## MoRuP (space group P-62m), (10-10) slab, 15.7 Å film
r²SCAN+rVV10 results
remark: doubtful: it includes the strain energy of another functional's geometry
γ_surf: 2.96 J/m^2

## WNbO4 (space group P-42_1m)
r²SCAN results
remark: doubtful: it includes the strain energy of another functional's geometry
ΔE_f: -2.43 eV per atom

## InGaZnO4 (space group R3m), Cd substituting for Ga, 1 in 4
MACE-MPA-0 (machine-learned potential) results
substitution energy: 3.09 eV

## Li2LaAl (space group Fm-3m)
PBE results
D(E) averaged from about 0.4 eV below to about 0.4 eV above E_F: 0.426 states/eV per atom

## rock-salt SnSe, (110) slab, 6.3 Å film
PBEsol results
electron work function: 4.15 eV
observed: SnSe (Pnma): work function 3.9 eV

## In2GaAs3 (space group Cm), neutral indium on the gallium site (In_Ga), 30-atom cell
r²SCAN results
avg. 1NN radial relaxation around the defect (+ outward, − inward): 0.143 Å
largest displacement magnitude among host-lattice atoms: 0.151 Å

## TiTaNbC3 (space group Pm), neutral oxygen interstitial (O_i), 24-atom cell, from the pure elements
PBEsol results
energy of formation: 2.08 eV

## t-HfO2, neutral native hafnium interstitial (Hf_i), under +3% of biaxial strain in the (001) plane, 24-atom cell
PBEsol results
largest displacement magnitude among host-lattice atoms: 0.210 Å

## Mg2SnGeO6 (space group R3), neutral germanium vacancy (V_Ge), 40-atom cell
PBE results
avg. 1NN radial relaxation around the defect (+ outward, − inward): 0.295 Å
largest displacement magnitude among host-lattice atoms: 0.345 Å

## ZrMoTe8 (space group P422)
PBEsol results
unit-cell edge length a: 6.446 Å
c: 6.859 Å
volumetric mass density: 7.038 g/cm³
average nearest-neighbor distance: 2.833 Å
minimum distance between any two atoms: 2.821 Å

## NaBiH6 (space group R-3)
PBE results
D(E) averaged from about 0.4 eV below to about 0.4 eV above E_F: 0.071 states/eV per atom

## CuPt-ordered InGaAs2, (11-20) slab, 6.2 Å film
r²SCAN+D4 results
remark: doubtful: it includes the strain energy of another functional's geometry
γ_surf: 0.74 J/m^2